First-principles data

| Crystal | Symmetry | Functional | Result |
|---|---|---|---|
| Y₂CoCuGe₄ | Amm2 | r²SCAN | modulus of the copper nuclear quadrupole coupling e²Qq/h 1.73 MHz; highest-frequency Cu NQR line 0.875 MHz |
| Zr₃IrAl₃ | Cmcm | r²SCAN | minimum Ir–Al interatomic distance 2.46 Å; smallest aluminum–aluminum separation d_min 2.56 Å; minimum Zr–Al interatomic distance 2.84 Å |